DFT results

gas-phase dissociative electron attachment e⁻ + thiophene → C4H3S (SMILES [c]1ccsc1) + H⁻ / B2GP-PLYP-D3(BJ)//ωB97X-D3(BJ) (remark: not checked against measurements) / thermochemical threshold at 0 K 4.39 eV
gas-phase ion-pair formation e⁻ + RhMe(CO)4 → RhMe(CO)3⁻ + CO⁺ + e⁻ / B2GP-PLYP-D3(BJ)//ωB97X-D3(BJ) (remark: not checked against measurements) / thermochemical threshold at 0 K 13.77 eV
gas-phase ion-pair formation e⁻ + ZrCpF → ZrCp⁺ + F⁻ + e⁻ / PBE0-D3(BJ)//ωB97X-D3(BJ) (remark: not checked against measurements) / thermochemical threshold at 0 K 8.96 eV
gas-phase dissociative ionization e⁻ + Hmmp → CH3OCH2C(CH3)2 + OH⁺ + 2 e⁻, parent molecule: 1-methoxy-2-methyl-2-propanol / PBE0-D3(BJ)//ωB97X-D3(BJ) / thermochemical threshold at 0 K 16.87 eV
AlBr<sub>3</sub>⁺ + AlBr<sub>3</sub>⁻ ion-pair channel in electron collisions with gas-phase [AlBr<sub>3</sub>]2 / r2SCAN-D4//ωB97X-D3(BJ) (remark: not checked against measurements) / thermochemical threshold at 0 K 9.78 eV
the gas-phase dissociative electron attachment e⁻ + ZrF4(PMe3) → ZrF3(PMe3)⁻ + F / B2GP-PLYP-D3(BJ)//ωB97X-D3(BJ) (remark: not checked against measurements; a ground state's spin is unsure) / thermochemical threshold at 0 K 6.40 eV
gas-phase dissociative electron attachment e⁻ + CF3OCF=CF2 → CF3O⁻ + C2F3, parent molecule: perfluoro(methyl vinyl ether) / ωB97M-V//ωB97X-D3(BJ) (remark: not checked against measurements) / thermochemical threshold at 0 K 0.37 eV
gas-phase dissociative ionization e⁻ + Al(NEt2)2 → Al(NEt2)⁺ + NEt2 + 2 e⁻ / PBE0-D3(BJ)//ωB97X-D3(BJ) (remark: not checked against measurements) / thermochemical threshold at 0 K 9.40 eV
gas-phase dissociative electron attachment e⁻ + Ru(CO)3(py) → Ru(CO)2(py)⁻ + CO, py: pyridine / PBE0-D3(BJ)//ωB97X-D3(BJ) (remark: not checked against measurements) / thermochemical threshold at 0 K 0.63 eV
gas-phase dissociative ionization e⁻ + Te(OH)(OEt) → Te(OEt) + OH⁺ + 2 e⁻ / ωB97M-V//ωB97X-D3(BJ) (remark: not checked against measurements) / thermochemical threshold at 0 K 15.80 eV
gas-phase ion-pair formation e⁻ + Et2S → CH3CH2SCH2CH2⁺ (rearranged) + H⁻ + e⁻, parent molecule: diethyl sulfide / r2SCAN-D4//ωB97X-D3(BJ) (remark: not checked against measurements) / thermochemical threshold at 0 K 9.53 eV
the gas-phase ion-pair formation e⁻ + GaH(OiPr) → Ga(OiPr)⁺ + H⁻ + e⁻ / r2SCAN-D4//ωB97X-D3(BJ) (remark: not checked against measurements) / thermochemical threshold at 0 K 9.14 eV
the gas-phase dissociative electron attachment e⁻ + ZrCp(OH) → ZrCp + OH⁻ / ωB97M-V//ωB97X-D3(BJ) (remark: not checked against measurements; a ground state's spin is unsure) / thermochemical threshold at 0 K 3.97 eV
gas-phase dissociative ionization e⁻ + YH(NHMe)2 → YH(NHMe)⁺ + NHMe + 2 e⁻ / ωB97M-V//ωB97X-D3(BJ) (remark: not checked against measurements) / thermochemical threshold at 0 K 9.55 eV
electron-impact ion-pair formation from gas-phase FeF<sub>2</sub>(CO)<sub>4</sub> producing FeF<sub>2</sub>(CO)<sub>3</sub>⁻ and CO⁺ / PBE0-D3(BJ)//ωB97X-D3(BJ) (remark: not checked against measurements; a ground state's spin is unsure) / thermochemical threshold at 0 K 12.00 eV
the gas-phase ion-pair formation e⁻ + HNEtMe → CH3NHCHCH3⁺ + H⁻ + e⁻, parent molecule: ethylmethylamine / CCSD(T)//ωB97X-D3(BJ) (remark: not checked against measurements) / thermochemical threshold at 0 K 8.45 eV